Simulation summary

Lu4FeCd3 (P4/mmm) | LDA | average DOS within approximately ±0.2 eV of the Fermi level 0.715 states/eV per atom
Ag2CdSnTe4 (I-42m), +2% uniaxial strain along [001], other dimensions held | M11 | calculated band-gap energy 4.48 eV